At the DFT-r2SCAN level, SnPtS3Se (space group Cm) (remark: doubtful: it includes the strain energy of another functional's geometry) shows a formation energy of -0.5 eV atom⁻¹.
At the r2SCAN+rVV10 level, a substitutional bismuth impurity at the tin site in 2H-SnS2 (1 in 9) (remark: doubtful) shows a M_tot per cell of 0.924 μ_B.
At the DFT-HSE06 level, a neutral Fe vacancy in FeBiO4 (space group Cmmm) (24-atom cell) shows a DOS within ~0.4 eV of EF of 0.068 states/eV per atom, a spin polarization near the Fermi level of 83.67 %, a M_tot per cell of 11.99 μ_B and a highest spin moment of any atom of 4.186 μ_B.
At the DFT-r2SCAN level, the neutral yttrium vacancy (site 2 of 3) in Y5CS5 (space group P-1) (33-atom cell) shows an average outward displacement of the defect's nearest neighbors of 0.115 Å and a max. displacement of host atoms of 0.364 Å.
At the r2SCAN-L level, Sc5Pd2Au (space group I4/mcm) shows a DOS within ~0.4 eV of EF of 1.151 states/eV per atom.
At the DFT (LDA) level, the neutral antimony vacancy in Ta2NbSb (space group P42/mmc) (32-atom cell, from the pure elements) (remark: doubtful: it includes the strain energy of another functional's geometry) shows a defect formation enthalpy ΔHf of 5.5 eV.
According to PET-OMat-S+D3(BJ) (machine-learned potential), K2AgAuS2 (space group C2/m) (remark: without LO-TO splitting) has a highest optical phonon frequency at Γ of 331 1/cm.
According to DFT-PBEsol, AgCu7 (space group I4/mmm) (remark: without LO-TO splitting) has a highest optical phonon frequency at Γ of 249 1/cm.
At the r2SCAN-L level, a neutral niobium antisite on the vanadium site in Ta2NbVN4 (space group Pmm2) (32-atom cell, from the pure elements) (remark: doubtful: it includes the strain energy of another functional's geometry) shows a defect formation enthalpy ΔHf of -0.1 eV.
According to PET-OMAD-S (machine-learned potential), Ba2ZnNAs (space group P21/m) has a B0 of 45 GPa.
At the vdW-DF-cx level, the (110) face of TiPdNiAl (space group F-43m) (8.5 Å film) shows a DOS within ~0.2 eV of EF of 0.760 states/eV per atom.
At the vdW-DF2 level, Hf2ZrTiS8 (space group Pm) shows a harmonic mean of the directional hole effective masses of 0.331 m0.
At the DFT-r2SCAN level, a substitutional aluminum impurity at the copper site in velikite (Cu2HgSnS4) (1 in 8) shows a unit-cell parameter a of 5.618 Å, a c of 11.11 Å, a mean distance between the dopant and its 4 nearest neighbours of 2.294 Å and a lattice volume change on a per-atom basis of 2.717 %.
According to DFT-HSE06, the (110) face of B2 UAs (7.3 Å film) has a calculated band gap of 0.0 eV. In the lab, bulk UAs (Fm-3m) shows a band gap of 0 eV (a metal, no gap).
According to DFT-PBEsol, a substitutional platinum impurity at the cobalt site (site 1 of 8) in Rh5Co8Ni3 (space group P3m1) (12.5% Pt) has a unit-cell parameter a of 2.595 Å, a c of 32.77 Å, a mean distance between the dopant and its 12 nearest neighbours of 2.617 Å and a lattice volume change on a per-atom basis of 2.847 %.
According to vdW-DF2, a 2D sheet of Hf4SSe6Te (space group Cm) (1 layer) has a calculated smallest direct gap of 0.398 eV.
At the DFT-r2SCAN level, YPdAs2 (space group C2/m) shows a unit-cell parameter a of 5.754 Å, a unit cell dimension b of 5.759 Å and a c of 9.946 Å.
According to r2SCAN+rVV10, Sc5MnCu4 (space group P4/mmm) has a DOS within ~0.2 eV of EF of 0.805 states/eV per atom, a spin polarization near the Fermi level of -17.94 % and a highest spin moment of any atom of 3.716 μ_B.
At the DFT-r2SCAN level, the (100) face of NiAgCu2 (space group I4/mmm) (9.3 Å film) shows a DOS within ~0.2 eV of EF of 0.511 states/eV per atom.
At the DFT-PBEsol level, ScGaN2 (space group R-3m) shows a formation energy of -1.1 eV atom⁻¹.
At the AM05 level, a neutral interstitial oxygen atom in Sn4GeTe5 (space group C2/m) (30-atom cell) shows a calculated max. energy gap near EF of 0.362 eV and a calculated highest occupied to lowest unoccupied eigenvalue gap of 0.000 eV.
According to PET-OMat-S (machine-learned potential), Sc4ZrAg (space group P4/mmm) has a mean atomic volume of 23 Å^3/atom.
According to r2SCAN-L, BaAs2Te2Se6 (space group P-1) has a calculated band gap of 0.8 eV.
At the DFT-HSE06 level, the (001) face of K2MgH4 (space group I4/mmm) (20.1 Å film) shows a calculated band gap of 3.6 eV.
At the DFT-r2SCAN level, a substitutional barium impurity at the scandium site in orthorhombic perovskite ScAlO3 (1 in 8) shows a M_tot per cell of 1 μ_B and a highest spin moment of any atom of 0.207 μ_B.
According to DFT-r2SCAN, the (11-20) face of Pb2TaRuO6 (space group R-3) (8.5 Å film) has a CBM depth below vacuum of 4.4 eV.
According to DFT-HSE06, a substitutional manganese impurity at the gallium site (site 1 of 3) in Ga7Te10 (space group R32) (1 in 14) has a calculated max. energy gap near EF of 1.274 eV, a calculated highest occupied to lowest unoccupied eigenvalue gap of 0.000 eV, a M_tot per cell of 4 μ_B and a highest spin moment of any atom of 4.530 μ_B.
According to DFT-PBEsol, the (010) face of Au3Ge2 (space group P-1) (21.0 Å film) has a DOS within ~0.2 eV of EF of 0.363 states/eV per atom.
At the DFT-PBEsol level, the (001) face of PdAuCu3 (space group C2/c) (4.3 Å film) shows an E_surf of 1.5 J/m².
At the DFT-r2SCAN level, the (11-20) face of Sc4IrCoNi2 (space group R-3m) (6.6 Å film) shows a DOS within ~0.2 eV of EF of 0.714 states/eV per atom.
According to DFT-r2SCAN, the (11-20) face of Ag5Al (space group P-3m1) (8.7 Å film) (remark: doubtful) has a DOS within ~0.2 eV of EF of 0.362 states/eV per atom.
At the DFT-PBEsol level, NiAg7Al8 (space group Pm-3m) (remark: doubtful: the cell and its end members may not have kept one structure) shows an energy relative to the composition-weighted average of NiAl and AgAl in their Pm-3m forms of 11.29 meV per atom.